| formula | symmetry | system | method | calculated widest gap in the density of states around EF [eV] | calculated gap between the highest occupied and lowest unoccupied levels [eV] |
|---|---|---|---|---|---|
| ordered In0.4Al0.6As0.4Sb0.6 | Cm | neutral point defect As_{In} (next to 4 Sb), 30-site supercell | r2SCAN+D3(BJ) | 0.763 | 0.763 |
| ordered AlTe0.5Se0.5 | R3m | - | LDA | 0.750 | 0.750 |